Calculated properties

Compound & Symmetry & Case & Theory & Remark & Result \\
\hline
tetragonal intermetallic Nb2Zn5Al & P4/mmm & spin-orbit: if heavy & r2SCAN & - & minimum over directions of the phonon-limited resistivity ρ at 300 K (r2SCAN, with SOC correction if any) 9.42 μΩ-cm; ratio of worst-direction to best-direction resistivity in r2SCAN, after any SOC correction 1.10; phonon-limited electrical resistivity at 77 K from the Ziman formula 1.16 μΩ-cm; d ln ρe-ph/dT at T = 300 K (r2SCAN, SOC-corrected where applicable) 0.379 % per K; Drude momentum relaxation time of electrons at 300 K in r2SCAN, with any spin-orbit coupling correction included 23.5 fs; r2SCAN plasma energy including any spin-orbit correction 4.63 eV \\
orthorhombic BaCdGeS4 & Ama2 & - & r2SCAN & - & optical dielectric constant 4.82 \\
PtSiS & P213 & - & r2SCAN & - & magnetic moment 0.00 μB per atom \\
tetragonal CuCdAuSiTe4 & I-4 & - & HSE06+D3 & - & heat of formation -0.14 eV atom⁻¹ \\
rhombohedral intermetallic Lu2Cu3Zn8Al6 & R-3m & - & r2SCAN & - & shear modulus 71 GPa; elastic modulus 175 GPa \\
PF3 & P63mc & - & HSE06 & - & theoretical smallest direct band-gap energy Eg,dir 7.49 eV \\
CdI2-type hafnium(IV) selenide & - & - & vdW-DF-cx & - & magnetic moment 0.00 μB per atom \\
cubic WFeSi (tungsten iron silicide) & F-43m & - & r2SCAN & - & volume 13.9 Å^3/atom \\
BeAl2SiN4 & I-4 & temperature: 300, grain: 20 & Boltzmann equation in r2SCAN & - & mean κ_lat at T = 300 K obtained by solving the phonon Boltzmann equation with r2SCAN force constants 131.11 W/m-K; r2SCAN BTE phonon thermal conductivity κph in the direction of poorest heat conduction at 300 K 123.21 W/m-K; κL anisotropy (max/min) at 300 K from the r²SCAN phonon BTE 1.10; mean ratio of phonon line width to phonon frequency at 300 K (DFT-BTE, r2SCAN) 0.20 %; ratio of coherence conductivity κc to total lattice thermal conductivity κL at 300 K (BTE with the r2SCAN functional) 0.00 %; r²SCAN κl,avg at T = 300 K and grain size d = 20 nm 20.4 W/m-K \\
hexagonal Hf3Ti2B8N & P-6m2 & - & phonons alone in r2SCAN, at 300 K & - & electron mean free path λ at 300 K (r2SCAN) 26.4 nm \\
Ge4S5 & Cmcm & - & r2SCAN+D4 & - & volume 24.9 Å^3/atom \\
rhombohedral CdInSbTe & R3m & - & G0W0 with spin-orbit coupling & - & theoretical band-gap energy 0.57 eV \\
trigonal TlIn2I3 (thallium indium iodide) & P-3m1 & (01-12) surface plane & r2SCAN+rVV10 & - & surface energy γ 0.26 J m⁻² \\
CsRbSiO3 & C2/m & - & PBE0 & - & theoretical smallest direct band-gap energy Eg,dir 6.24 eV; density ρ 4.00 g/cm3; energy relative to competing phases 34 meV atom⁻¹ \\
tetragonal ZnGa2GeAs4 & I-42m & carriers: both & full matrix elements in PBEsol, on HSE06's bands & - & hole mobility calculated with full matrix elements 600 cm²/(V s) \\
trigonal Sc3C2O & P-3m1 & spin-orbit: if heavy & anisotropic Eliashberg theory in r2SCAN & - & r2SCAN superconducting critical temperature from the anisotropic Eliashberg equations with any spin–orbit coupling (SOC) correction applied 0.0 K \\
tetragonal ordered Ge0.5Si0.5C & P-4m2 & carriers: electrons & PBEsol, with HSE06's band energies & - & μn from full matrix elements, maximum over axes 2200 cm²/(V s); ab-plane electron mobility μe for tetragonal, trigonal or hexagonal symmetry 1200 cm²/(V s); μe along c 2200 cm²/(V s); weighted electron mobility μ(m*_DOS/me)^(3/2) 450 cm²/(V s); momentum relaxation time τm of electrons 280 fs; absolute value of the Seebeck coefficient S at n = 10¹⁸ cm⁻³ (n-type, same model) 350 uV/K \\
monoclinic Cu5Al9TiS20 (copper aluminum titanium sulfide) & C2/m & - & r2SCAN & - & volume 17.4 Å^3/atom \\
tetragonal ordered Mg2.5Zn0.5Ga & I4/mcm & (111) surface plane & r2SCAN & - & surface energy γ 0.74 J m⁻² \\
sulvanite-type copper tantalum telluride & - & temperature: 300, bands: hse06, carriers: holes, doping: 19 & r2SCAN's bands fitted to HSE06's (with spin-orbit coupling) & - & E_CBM − E_VBM of the bands used (HSE06+SOC) 1.59 eV \\
monoclinic arsenic monoselenide & P21/c & carriers: electrons & HSE06 & - & minimum vertical separation between the two lowest conduction bands near the CBM (HSE06, up to 5 eV) 0.71 eV; limited electron density-of-states effective mass (HSE06) 0.67 m0 \\
GeV2O4 & Fd-3m & temperature: 300, mass of: Ge, mass: 28.1 & Boltzmann equation in r2SCAN+U, with Ge's mass set to 28.1 & without scattering by spins & κl,avg (300 K, BTE, r2SCAN+U, mass of one element modified) 44.04 W/m-K; maximum directional κ_lat at T = 300 K from the phonon BTE with r²SCAN+U force constants and an artificial mass for one element 44.04 W/m-K; lowest directional κL at 300 K (r2SCAN+U, phonon BTE, one element's mass altered) 44.04 W/m-K; ratio of κph in the most conductive direction to that in the least conductive at 300 K with one element assigned a different mass (BTE, r2SCAN with Hubbard U) 1.00; mean lattice thermal conductivity κl at 300 K with all elements monoisotopic and one assigned a different mass (Boltzmann transport, r2SCAN with a Hubbard U) 44.30 W/m-K; r²SCAN+U phonon BTE thermal conductivity in the a direction at 300 K with a modified mass for one atomic species 44.04 W/m-K \\
rhombohedral BiAsTe3 & R3m & - & r2SCAN+rVV10 & - & shear modulus 20 GPa; elastic modulus 49 GPa \\
rhombohedral CsZnScS3 (cesium zinc scandium sulfide) & R3m & - & r2SCAN+rVV10 & - & volume 23.5 Å^3/atom \\